Relaxed structures from a DFT study of interstitial In near the interface of amorphous Al2O3 on amorphous InGaZn4O7

They can include metastable forms and reference structures, such as a clean host or a free molecule. Learned potentials proposed many of the starting structures, and made any amorphous part.

A periodic cell (Al52Ga11In12O155Zn44, charge +1), relaxed in r2SCAN:
274
Lattice="11 0 0 0 11 0 0 0 25.5228" pbc="T T T"
Zn 3.606 4.435 0.02
O 8.183 7.475 0.038
Zn 0.617 1.24 0.065
Al 3.721 1.425 0.129
O 5.624 4.018 0.119
Zn 9.719 10.223 0.216
O 2.357 0.355 0.325
Al 10.655 4.47 0.308
Zn 4.915 8.365 0.31
Zn 2.169 6.99 0.362
Ga 6.72 0.49 0.535
In 7.295 5.617 0.536
O 7.345 9.793 0.577
In 10.24 7.717 0.805
O 3.122 8.794 0.797
O 2.978 5.606 1.394
Zn 8.651 2.327 1.472
O 5.901 7.136 1.474
O 10.43 1.48 1.786
O 4.041 1.98 1.766
O 6.927 1.379 2.127
O 7.741 4.02 2.081
O 10.85 4.383 2.092
In 7.625 8.362 2.157
O 0.942 7.465 2.251
In 5.72 3.192 2.39
O 8.937 6.679 2.449
Zn 4.356 6.48 2.486
Zn 1.385 5.557 2.608
Zn 2.351 8.88 2.696
Zn 10.701 10.844 2.858
Ga 3.034 0.937 3.014
O 9.478 9.321 3.096
O 1.659 10.645 3.106
Zn 0.315 2.704 3.174
O 4.827 4.849 3.387
In 8.985 4.869 3.618
Zn 10.524 7.713 3.71
O 3.76 7.893 3.683
O 6.887 9.536 3.663
Zn 6.32 0.582 3.847
O 2.158 2.414 3.78
O 4.399 10.983 3.789
O 5.527 2.467 4.431
O 1.941 5.424 4.484
Zn 5.209 8.956 4.487
O 10.203 3.379 4.682
Ga 8.621 9.982 4.674
O 10.285 0.172 4.829
In 3.383 3.798 4.756
Zn 5.709 5.749 4.896
O 0.924 8.369 4.963
O 9.93 6.284 5.079
Zn 2.577 7.262 5.14
O 7.56 5.024 5.228
Zn 1.016 10.33 5.305
O 7.64 0.4 5.373
O 6.36 7.379 5.609
Zn 4.322 0.574 5.67
In 0.358 4.807 5.792
Zn 9.45 1.56 5.939
O 8.921 8.631 5.889
Ga 8.131 6.845 5.972
O 4.65 4.626 6.134
O 2.484 0.273 6.186
In 6.485 3.235 6.194
O 5.008 9.77 6.234
O 1.852 3.57 6.666
In 10.749 7.963 6.733
O 3.296 7.703 6.863
Zn 6.617 10.79 6.941
O 5.418 1.461 7.056
Zn 1.553 1.635 7.071
O 8.234 2.469 7.137
Zn 5.389 8.155 7.284
Zn 2.913 9.61 7.381
O 0.598 6.153 7.458
O 0.824 9.546 7.465
O 10.733 1.491 7.61
O 8.764 6.873 7.781
Zn 4.707 5.096 8.018
O 6.287 4.031 8.215
Zn 2.384 6.787 8.255
O 6.742 9.566 8.422
Ga 1.997 3.834 8.536
Zn 4.257 1.185 8.586
Zn 9.733 2.868 8.558
O 5.611 6.739 8.562
Zn 0.078 10.855 8.662
Zn 7.02 2.338 8.793
O 2.588 2.12 8.909
Zn 7.315 5.616 8.896
O 3.871 10.303 8.942
Zn 10.258 5.713 8.978
O 3.137 5.115 9.152
In 8.344 8.507 9.21
O 0.416 4.001 9.423
O 8.811 4.457 9.352
O 9.539 10.14 9.685
O 5.714 1.386 9.938
O 2.36 7.73 9.87
O 8.579 2.032 10.068
Zn 5.69 10.219 10.079
O 10.43 7.161 10.253
O 1.175 10.977 10.28
Zn 5.518 7.274 10.412
O 7.527 7.056 10.455
In 2.849 9.609 10.697
Ga 8.574 0.365 10.816
In 2.159 1.7 10.997
Ga 8.436 3.67 11.109
Ga 1.072 7.269 11.065
Zn 3.465 5.11 11.233
O 6.612 3.907 11.326
O 4.766 8.837 11.258
O 7.213 10.296 11.301
Ga 5.426 2.473 11.382
Zn 0.419 4.393 11.385
Zn 10.794 9.992 11.427
O 3.725 3.189 11.55
O 3.501 0.315 11.814
O 9.617 4.937 11.836
Zn 8.988 6.941 11.755
O 1.698 5.771 12.044
O 4.935 6.132 11.953
O 1.196 8.814 12.056
O 9.766 0.417 12.202
O 0.728 2.659 12.168
O 9.407 8.644 12.654
Zn 6.479 5.305 12.751
O 8.452 2.639 12.864
Zn 4.731 7.834 12.983
Zn 7.747 9.572 13.01
O 5.649 1.612 13.113
Ga 10.181 1.983 13.137
Al 4.131 0.531 13.415
O 8.003 6.225 13.599
Zn 0.015 8.585 13.7
Zn 9.663 5.27 13.787
O 2.999 7.526 13.86
Zn 4.297 3.28 13.993
Al 1.993 6.068 14.005
Ga 7.108 2.425 14.092
Zn 1.576 2.669 14.144
O 6.341 8.313 14.094
O 2.702 4.421 14.211
O 0.208 6.659 14.214
O 3.208 1.662 14.296
O 6.18 4.072 14.306
O 4.227 9.975 14.322
O 0.207 1.238 14.418
O 10.496 3.705 14.387
O 7.208 10.632 14.584
O 1.24 9.621 14.848
Al 2.858 8.912 14.924
Al 7.571 7.303 14.955
Al 5.79 9.748 15.228
Al 0.365 10.995 15.564
O 7.794 1.89 15.742
O 9.041 7.81 15.832
O 9.707 10.412 15.945
Al 8.127 0.182 15.95
Al 5.882 4.769 16.026
O 4.338 5.692 15.969
O 1.814 6.009 15.975
Al 0.169 6.699 16.038
O 4.583 3.255 16.117
Al 10.732 3.759 16.102
Al 2.955 4.427 16.115
O 1.47 3.256 16.248
O 6.822 6.362 16.222
O 5.314 0.154 16.53
O 10.087 5.406 16.578
O 3.187 8.386 16.567
O 6.375 8.9 16.683
Al 4.825 1.789 17.047
O 7.376 4.145 16.975
Al 9.719 8.956 16.955
O 0.869 0.54 17.083
O 0.316 8.18 17.051
O 9.826 2.858 17.25
Al 3.492 6.496 17.351
Al 1.591 2.007 17.522
Al 7.939 2.517 17.508
Al 8.515 5.379 17.512
O 7.724 0.042 17.708
Al 6.401 7.455 17.774
Al 1.91 8.62 17.797
O 3.275 1.556 17.895
O 3.056 4.721 17.905
Al 6.075 10.242 17.942
O 6.141 2.324 18.175
O 5.002 6.551 18.397
O 7.763 6.611 18.556
O 2.419 7.174 18.6
O 9.449 9.443 18.654
O 2.255 10.02 18.768
O 1.066 2.948 18.926
O 8.76 1.907 19.115
Al 10.163 3.089 19.097
O 9.152 4.599 19.095
O 5.957 8.825 19.062
Al 8.92 0.144 19.221
Al 3.34 0.344 19.169
O 5.087 0.123 19.296
Al 2.461 4.191 19.446
Al 5.726 3.109 19.676
O 6.417 4.707 20.044
Al 5.131 5.932 20.038
O 0.705 8.39 20.019
Al 9.988 8.525 20.045
O 3.926 3.147 20.075
O 1.097 5.304 20.066
Al 8.145 5.647 20.131
O 10.722 0.239 20.26
Al 1.996 6.966 20.302
Al 1.247 10.108 20.324
O 9.257 7.055 20.487
Al 4.986 8.674 20.541
O 3.509 5.63 20.642
O 7.752 10.789 20.567
O 2.487 0.445 20.707
Al 6.087 0.336 20.806
O 3.255 8.396 20.941
O 10.489 3.039 20.958
O 5.898 2.063 21.106
O 5.761 7.163 21.154
Al 0.529 4.378 21.421
Al 10.751 1.429 21.634
O 9.61 9.254 21.659
O 5.303 9.993 21.681
Al 4.252 2.642 21.789
O 8.331 5.557 22.03
O 2.135 3.795 22.053
O 1.746 6.714 22.147
Al 8.96 7.295 22.206
O 1.203 9.824 22.184
Al 8.379 10.44 22.239
Al 2.414 0.296 22.482
Al 3.226 5.422 22.5
O 9.279 1.056 22.555
O 3.994 1.165 22.736
Al 2.778 8.223 22.711
O 4.652 4.112 22.752
O 7.529 8.077 22.848
O 1.122 1.541 22.866
O 10.741 4.857 22.952
Al 5.866 7.272 22.994
O 6.882 0.291 23.064
O 4.079 6.986 23.172
Al 10.739 9.31 23.191
Al 8.939 4.56 23.315
O 10.362 7.516 23.306
O 7.535 3.335 23.368
Al 5.093 10.625 23.409
Al 7.953 1.635 23.574
O 3.285 9.934 23.565
Al 0.741 6.368 23.659
Al 1.701 3.241 23.753
Al 6.011 4.221 23.861
O 8.984 9.83 23.942
O 6.436 5.899 24.017
O 2.257 5.14 24.093
O 5.735 8.885 24.193
O 1.727 8.036 24.271
Al 7.585 8.804 24.518
O 0.44 10.29 24.639
O 3.093 2.754 24.751
O 0.419 3.096 25.032
Al 2.165 9.731 25.049
O 5.139 0.496 25.107
O 9.032 4.643 25.106
O 8.2 1.385 25.298
O 0.283 6.084 25.44

A periodic cell (Al52Ga11In12O155Zn44, charge +1), relaxed in r2SCAN:
274
Lattice="11 0 0 0 11 0 0 0 25.5228" pbc="T T T"
Al 3.624 1.327 0.039
O 5.502 3.757 0.008
Zn 0.541 1.226 0.216
Al 10.9 4.478 0.273
O 8.641 7.767 0.258
In 5.681 6.015 0.448
Zn 2.248 7.02 0.416
Zn 10.585 7.962 0.439
Zn 4.995 9.09 0.419
Ga 6.7 0.538 0.468
O 7.118 9.789 0.533
O 3.093 8.903 0.796
In 8.204 5.662 1.012
O 3.599 5.829 1.01
Zn 8.682 2.214 1.516
O 3.922 1.947 1.672
O 5.671 7.785 1.728
O 10.483 1.542 1.856
O 6.836 1.381 2.092
O 0.032 4.422 2.058
O 0.886 7.629 2.104
In 7.713 8.495 2.127
In 5.751 3.235 2.287
O 7.965 3.832 2.34
Zn 2.318 9.008 2.637
Zn 4.289 6.712 2.694
Zn 1.094 5.84 2.763
O 8.866 6.639 2.808
O 9.51 9.423 2.939
Zn 10.739 10.908 2.872
Ga 3.049 1.015 3.049
O 1.671 10.765 3.026
Zn 0.362 2.782 3.186
O 4.844 4.965 3.322
Zn 10.387 7.768 3.655
O 6.944 9.651 3.666
O 4.41 0.067 3.825
O 2.187 2.477 3.84
O 3.629 8.084 3.797
Zn 6.309 0.686 3.867
In 8.932 4.778 3.951
O 5.523 2.607 4.367
O 1.955 5.51 4.463
Zn 5.258 9.031 4.455
Ga 8.608 10.061 4.607
In 3.444 3.866 4.697
O 10.25 0.173 4.837
O 10.289 3.346 4.778
Zn 5.708 5.791 4.897
O 0.81 8.369 4.92
O 9.972 6.219 5.232
Zn 2.499 7.372 5.211
O 7.648 0.488 5.383
O 7.501 5.081 5.442
Zn 0.907 10.297 5.407
O 6.302 7.449 5.587
Zn 4.245 0.535 5.71
O 8.933 8.606 5.689
In 0.442 4.819 5.863
Zn 9.434 1.586 5.963
Ga 8.058 6.935 6.015
O 4.636 4.692 6.133
O 2.412 0.24 6.215
In 6.424 3.25 6.24
O 5.039 9.804 6.227
O 1.916 3.598 6.704
In 10.671 7.911 6.732
O 3.258 7.76 6.918
Zn 6.619 10.843 6.926
O 5.353 1.497 7.019
Zn 1.558 1.68 7.064
O 8.205 2.502 7.166
Zn 5.346 8.214 7.294
O 0.736 9.525 7.448
O 0.621 6.168 7.531
Zn 2.821 9.629 7.458
O 10.734 1.515 7.606
O 8.775 7.029 7.79
Zn 4.692 5.151 8.02
O 6.241 4.05 8.261
Zn 2.369 6.804 8.304
O 6.738 9.628 8.417
Zn 4.262 1.204 8.596
Zn 9.742 2.898 8.561
Ga 2.017 3.848 8.577
O 5.625 6.784 8.55
Zn 0.073 10.877 8.663
Zn 7.035 2.38 8.827
O 2.589 2.126 8.922
Zn 7.3 5.637 8.92
Zn 10.274 5.738 9.026
O 3.857 10.324 8.951
O 3.147 5.136 9.186
O 8.81 4.497 9.34
In 8.303 8.578 9.286
O 0.42 3.998 9.441
O 9.553 10.177 9.696
O 5.729 1.394 9.939
O 2.384 7.745 9.915
O 8.6 2.062 10.08
Zn 5.688 10.248 10.081
O 10.451 7.174 10.297
O 1.181 10.978 10.277
Zn 5.512 7.287 10.414
O 7.526 7.061 10.469
In 2.858 9.622 10.727
Ga 8.592 0.395 10.829
In 2.161 1.702 11.002
Ga 8.447 3.689 11.121
Ga 1.09 7.283 11.106
O 6.62 3.918 11.322
Zn 3.477 5.112 11.259
O 4.785 8.859 11.264
O 7.257 10.26 11.258
Ga 5.432 2.485 11.385
Zn 0.437 4.397 11.405
Zn 10.801 10.002 11.442
O 3.731 3.191 11.547
O 3.517 0.33 11.813
O 9.632 4.941 11.838
Zn 8.997 6.945 11.769
O 4.949 6.142 11.952
O 1.713 5.771 12.06
O 1.209 8.838 12.081
O 9.773 0.432 12.218
O 0.742 2.661 12.176
O 9.42 8.655 12.653
Zn 6.485 5.309 12.758
O 8.458 2.647 12.863
Zn 4.743 7.839 12.987
Zn 7.753 9.57 13.002
O 5.67 1.605 13.1
Ga 10.191 2.001 13.154
Al 4.155 0.528 13.413
O 8.017 6.225 13.594
Zn 0.014 8.584 13.717
Zn 9.675 5.272 13.797
O 3.011 7.52 13.858
Zn 4.315 3.272 14.011
Al 2.008 6.061 14.017
Ga 7.12 2.419 14.094
Zn 1.601 2.653 14.145
O 6.359 8.307 14.079
O 2.72 4.412 14.207
O 0.217 6.655 14.21
O 3.234 1.652 14.301
O 6.189 4.065 14.303
O 4.242 9.964 14.304
O 0.229 1.229 14.411
O 10.504 3.697 14.379
O 7.215 10.63 14.565
O 1.254 9.615 14.85
Al 2.871 8.909 14.919
Al 7.582 7.3 14.955
Al 5.803 9.74 15.218
Al 0.372 10.985 15.557
O 7.812 1.873 15.731
O 9.065 7.792 15.819
Al 8.138 0.164 15.938
O 9.716 10.391 15.925
Al 5.895 4.756 16.029
O 4.349 5.681 15.965
O 1.822 5.997 15.965
Al 0.177 6.69 16.036
O 4.598 3.239 16.123
Al 10.753 3.746 16.094
Al 2.968 4.417 16.115
O 1.49 3.238 16.235
O 6.835 6.348 16.211
O 5.331 0.136 16.512
O 10.101 5.389 16.567
O 3.21 8.393 16.559
O 6.402 8.88 16.657
Al 9.732 8.941 16.948
O 7.388 4.127 16.963
O 0.332 8.169 17.047
O 0.867 0.525 17.076
Al 4.832 1.763 17.05
O 9.845 2.835 17.225
Al 3.514 6.478 17.361
Al 1.608 1.983 17.509
Al 7.956 2.499 17.497
Al 8.535 5.351 17.511
O 7.742 0.007 17.69
Al 6.431 7.438 17.762
Al 1.929 8.623 17.78
O 3.28 1.503 17.881
O 3.072 4.709 17.895
Al 6.089 10.224 17.926
O 6.162 2.291 18.163
O 5.029 6.536 18.39
O 7.784 6.582 18.552
O 2.429 7.177 18.588
O 9.458 9.397 18.647
O 2.212 10.003 18.789
O 1.09 2.92 18.909
O 5.986 8.803 19.028
O 8.775 1.878 19.082
Al 10.185 3.051 19.072
O 9.167 4.555 19.07
Al 8.94 0.114 19.208
Al 3.319 0.311 19.186
O 5.074 0.085 19.286
Al 2.507 4.164 19.447
Al 5.75 3.072 19.669
O 3.949 3.071 20.029
O 6.453 4.668 20.032
O 1.123 5.284 20.017
Al 5.188 5.908 20.028
Al 9.984 8.466 20.039
Al 8.181 5.592 20.133
O 0.711 8.371 20.099
O 10.681 0.21 20.227
Al 2 6.942 20.283
Al 1.191 10.096 20.37
O 9.324 6.959 20.468
Al 5.017 8.639 20.501
O 7.761 10.779 20.541
O 3.563 5.56 20.585
O 2.459 0.384 20.736
Al 6.101 0.308 20.788
O 10.508 3.011 20.917
O 3.29 8.347 20.931
O 5.913 2.026 21.09
O 5.842 7.157 21.124
Al 0.562 4.345 21.363
Al 10.746 1.398 21.605
O 9.523 9.149 21.633
O 5.354 9.936 21.639
Al 4.244 2.563 21.754
O 2.18 3.713 21.941
O 8.383 5.504 22.034
O 1.812 6.624 22.096
Al 9.021 7.252 22.194
Al 8.402 10.451 22.211
O 0.996 9.976 22.314
Al 3.279 5.311 22.434
Al 2.378 0.256 22.52
O 9.265 1.078 22.502
O 4.003 1.078 22.702
O 4.689 4.018 22.699
Al 2.926 8.071 22.701
O 1.089 1.544 22.84
O 10.822 4.775 22.932
O 6.856 0.306 23.045
Al 5.923 7.26 22.975
O 7.625 7.887 23.029
O 4.165 6.838 23.094
O 7.616 3.331 23.347
Al 9.029 4.519 23.309
O 10.425 7.448 23.292
Al 10.619 9.273 23.323
Al 5.094 10.542 23.348
O 3.275 9.822 23.466
Al 7.968 1.616 23.56
Al 1.665 3.153 23.647
Al 0.845 6.337 23.638
Al 6.056 4.102 23.814
O 8.976 9.908 23.869
O 2.26 5.012 24.004
O 6.347 5.819 23.974
O 5.752 8.84 24.125
O 1.924 7.852 24.203
O 3.076 2.637 24.601
Al 7.729 8.857 24.567
O 0.511 3.037 25.047
O 0.291 9.572 25.039
Al 2.101 9.573 24.964
O 5.034 0.31 25.138
O 9.263 4.595 25.1
O 8.092 1.514 25.294
Zn 3.464 4.262 25.432
O 0.432 6.126 25.445
O 2.19 0.309 25.477

A periodic cell (Al52Ga11In12O155Zn44, charge +2, net moment 1 μB), relaxed in r2SCAN:
274
Lattice="11 0 0 0 11 0 0 0 25.5228" pbc="T T T"
Al 3.599 1.342 0.044
Zn 3.626 4.338 0.115
O 5.605 3.902 0.203
Zn 2.395 6.842 0.197
O 8.787 8.088 0.236
Zn 0.539 1.257 0.271
Al 10.74 4.509 0.337
Zn 5.05 8.727 0.3
Ga 6.574 0.514 0.519
O 6.979 9.755 0.585
Zn 10.735 8.009 0.654
O 3.165 8.782 0.766
In 6.795 5.411 1.478
O 2.968 5.564 1.465
O 5.818 7.368 1.453
Zn 8.606 2.139 1.571
O 3.896 1.842 1.714
O 10.419 1.475 1.881
O 10.808 4.445 2.135
In 7.715 8.389 2.12
O 6.778 1.212 2.193
O 0.841 7.575 2.233
O 7.746 3.649 2.4
In 5.574 2.933 2.515
Zn 4.293 6.604 2.461
Zn 1.314 5.669 2.604
Zn 2.372 8.878 2.643
O 8.289 6.442 2.669
Zn 10.727 10.827 2.884
O 5.332 5.016 3.038
O 9.524 9.286 2.996
O 1.658 10.634 2.983
Ga 2.985 0.918 3.09
Zn 0.299 2.751 3.188
Zn 10.55 7.744 3.747
O 3.723 7.908 3.729
O 6.942 9.431 3.712
Zn 6.293 0.312 3.834
O 2.111 2.407 3.808
In 8.951 4.751 3.753
O 4.373 10.96 3.807
O 1.949 5.421 4.47
O 5.133 2.579 4.551
Zn 5.259 8.828 4.559
Ga 8.641 9.968 4.643
O 10.261 0.122 4.842
O 10.233 3.326 4.779
Zn 5.787 5.739 4.806
In 3.26 3.724 4.956
O 9.937 6.263 5.01
O 0.918 8.357 5.028
Zn 2.571 7.257 5.19
O 7.622 0.406 5.318
O 7.565 4.978 5.393
Zn 0.956 10.299 5.432
O 6.349 7.361 5.645
Zn 4.321 0.579 5.678
In 0.357 4.837 5.803
O 8.954 8.598 5.81
Zn 9.434 1.577 5.928
Ga 8.127 6.85 5.976
O 4.609 4.8 6.059
O 2.471 0.281 6.182
In 6.414 3.26 6.24
O 5.039 9.784 6.23
O 1.855 3.569 6.686
In 10.718 7.965 6.804
O 3.304 7.732 6.896
Zn 6.641 10.825 6.94
O 5.408 1.468 7.07
Zn 1.542 1.617 7.124
O 8.17 2.428 7.143
Zn 5.412 8.198 7.327
Zn 2.92 9.624 7.396
O 0.601 6.151 7.465
O 0.802 9.574 7.477
O 10.707 1.498 7.598
O 8.82 6.937 7.773
Zn 4.678 5.19 7.963
O 6.196 4.03 8.234
Zn 2.371 6.804 8.267
O 6.754 9.585 8.415
Zn 9.697 2.868 8.541
Zn 4.255 1.194 8.608
Ga 1.994 3.845 8.568
O 5.629 6.764 8.581
Zn 0.06 10.88 8.687
Zn 6.994 2.349 8.81
O 2.574 2.122 8.906
Zn 7.267 5.601 8.93
Zn 10.232 5.715 8.991
O 3.871 10.313 8.952
O 3.134 5.134 9.145
O 8.776 4.46 9.325
In 8.332 8.523 9.258
O 0.393 4.006 9.41
O 9.538 10.153 9.695
O 2.35 7.749 9.874
O 5.709 1.382 9.956
O 8.569 2.041 10.071
Zn 5.684 10.228 10.085
O 10.424 7.172 10.248
O 1.172 10.988 10.288
Zn 5.515 7.283 10.435
O 7.523 7.045 10.465
In 2.845 9.616 10.713
Ga 8.568 0.375 10.821
In 2.159 1.703 11.008
Ga 8.428 3.673 11.111
Ga 1.063 7.281 11.066
Zn 3.466 5.116 11.237
O 6.604 3.918 11.319
O 4.763 8.848 11.268
O 7.228 10.264 11.278
Ga 5.415 2.486 11.388
Zn 0.417 4.401 11.377
Zn 10.792 10.009 11.444
O 3.712 3.194 11.521
O 3.502 0.321 11.82
O 9.612 4.942 11.816
Zn 8.988 6.942 11.762
O 1.695 5.778 12.034
O 4.931 6.137 11.96
O 1.191 8.825 12.058
O 9.751 0.427 12.212
O 0.725 2.67 12.155
O 9.404 8.648 12.648
Zn 6.476 5.31 12.753
O 8.45 2.654 12.862
Zn 4.73 7.838 12.994
Zn 7.746 9.573 13.008
O 5.648 1.622 13.113
Ga 10.183 1.998 13.134
Al 4.133 0.534 13.421
O 8.007 6.223 13.596
Zn 0.008 8.583 13.697
Zn 9.67 5.272 13.775
O 2.999 7.531 13.86
Zn 4.313 3.272 14.023
Al 1.991 6.075 13.99
Ga 7.109 2.432 14.092
Zn 1.586 2.688 14.127
O 6.342 8.305 14.101
O 2.73 4.438 14.197
O 0.204 6.661 14.196
O 3.209 1.669 14.298
O 6.183 4.079 14.309
O 4.226 9.975 14.32
O 0.231 1.241 14.391
O 10.515 3.707 14.36
O 7.204 10.629 14.575
O 1.237 9.607 14.844
Al 7.586 7.306 14.949
Al 2.859 8.911 14.928
Al 5.787 9.75 15.224
Al 0.369 10.994 15.532
O 7.796 1.892 15.734
O 9.06 7.823 15.812
Al 8.129 0.186 15.935
O 1.812 6.012 15.949
O 9.711 10.422 15.922
Al 5.892 4.765 16.03
O 4.375 5.73 15.979
Al 0.169 6.702 16.023
O 4.589 3.266 16.134
Al 10.739 3.766 16.077
Al 2.964 4.467 16.092
O 1.484 3.272 16.234
O 6.898 6.348 16.249
O 5.318 0.172 16.517
O 10.072 5.407 16.536
O 3.196 8.406 16.579
O 6.352 8.894 16.68
Al 9.74 8.968 16.931
O 7.367 4.128 16.968
O 0.884 0.515 17.053
Al 4.822 1.794 17.076
O 0.324 8.169 17.064
O 9.857 2.827 17.208
Al 8.479 5.41 17.447
Al 3.54 6.521 17.382
Al 1.588 1.99 17.473
Al 7.949 2.518 17.502
O 7.724 0.033 17.689
Al 6.435 7.477 17.796
Al 1.916 8.637 17.803
O 3.257 1.551 17.909
O 3.086 4.753 17.87
Al 6.063 10.252 17.925
O 6.146 2.325 18.206
O 5.041 6.577 18.444
O 7.787 6.617 18.574
O 2.438 7.199 18.617
O 9.465 9.433 18.631
O 2.174 10.025 18.818
O 1.079 2.917 18.902
Al 10.179 3.078 19.049
O 9.166 4.567 19.014
O 8.784 1.907 19.082
O 6.011 8.848 19.07
Al 8.921 0.143 19.187
Al 3.275 0.34 19.204
O 5.032 0.115 19.26
Al 2.5 4.128 19.35
Al 5.723 3.13 19.703
O 1.233 5.248 20.042
Al 9.985 8.464 19.995
O 3.919 3.157 20.051
O 6.477 4.712 20.072
Al 8.217 5.59 20.093
Al 5.241 5.981 20.099
O 0.71 8.39 20.155
O 10.639 0.228 20.285
Al 2.082 6.939 20.323
O 9.401 6.918 20.425
Al 1.158 10.118 20.401
Al 5.037 8.697 20.543
O 7.731 10.881 20.519
Al 6.058 0.384 20.737
O 3.643 5.666 20.701
O 2.411 0.414 20.77
O 10.515 3.058 20.949
O 3.31 8.376 20.964
O 5.835 2.073 21.119
O 5.911 7.245 21.216
Al 0.712 4.292 21.377
Al 10.753 1.431 21.649
O 9.362 9.105 21.562
O 5.306 10.049 21.621
Al 4.157 2.674 21.818
O 8.469 5.491 22.029
O 2.305 3.706 22.073
O 1.829 6.638 22.131
Al 9.055 7.296 22.115
Al 8.438 10.559 22.14
O 0.921 10.036 22.366
O 9.239 1.201 22.524
Al 3.342 5.369 22.526
Al 2.335 0.312 22.564
O 3.937 1.155 22.748
Al 2.925 8.108 22.718
O 4.726 4.08 22.807
O 1.067 1.621 22.913
O 10.949 4.724 22.913
Al 9.151 4.251 23.039
O 6.875 0.282 23.067
Al 5.923 7.282 23.064
O 4.176 6.912 23.192
O 7.557 3.306 23.312
O 10.405 7.459 23.281
O 7.756 7.752 23.266
Al 5.063 10.631 23.33
Al 10.647 9.286 23.437
O 3.25 9.849 23.479
Al 7.906 1.614 23.617
Al 0.817 6.336 23.641
Al 1.688 3.249 23.79
O 9.017 10.009 23.803
Al 6.067 4.151 23.952
O 5.814 8.93 24.02
O 2.32 5.125 24.123
O 6.399 5.85 24.054
O 1.877 7.884 24.204
Al 7.713 9.111 24.561
O 3.11 2.752 24.735
O 9.248 4.489 24.849
In 8.304 6.315 24.851
Al 2.13 9.573 25.014
O 5.013 0.403 25.074
O 0.312 9.586 25.122
O 0.52 3.099 25.176
O 7.981 1.485 25.352
O 0.289 6.141 25.43
O 2.181 0.319 25.492
